First-principles data

With r2SCAN+rVV10, we obtain for a 2D slab of Hf2Pt2S5Se3 (+3% biaxial strain in its plane) an electron affinity of 4.76 eV.

With PBE, we obtain for a 2D slab of Br6PbTi (+1.6% uniaxial strain along a shortest lattice vector) an electron affinity of 5.08 eV.

With HSE06, we obtain for a 2D slab of In2SeTe an electron affinity of 3.54 eV.

Calculations on a 2D slab of In2SSe with WC (remark: doubtful) yield an electron affinity of 4.57 eV.

With PBE0@PBE, we obtain for a sheet of Al2SeS (remark: doubtful) an electron affinity of 3.44 eV.

Calculations on a 2D slab of GeSb2Se4 (+1% uniaxial strain in its plane, at right angles to a shortest lattice vector) with r2SCAN (remark: doubtful) yield an electron affinity of 4.74 eV.

With HSE06, we obtain for a 2D slab of GeSSe (on the lattice of SnSSe) (remark: doubtful) an electron affinity of 6.00 eV.

Calculations on a 2D slab of STeW (-1% biaxial strain in its plane) with PBE0@PBE (remark: doubtful) yield an electron affinity of 2.47 eV.